Simulation summary

r2SCAN on HSE06 geometries run on wurtzite AlN (P63mc), Ca on Al's site next to a vacancy of N, charge -1, spin 1/2, about C1 symmetry, nucleus: N with 4 Al at 1.86 to 1.91 Å, 4.91 Å from the atom with the most spin (remark: in a test radical the isotropic part was over 25% off the all-electron value) finished: a_iso(¹⁴N) = 24.9 MHz, nitrogen-14 anisotropic hyperfine parameter (A∥ − a)/2 = 2.40 MHz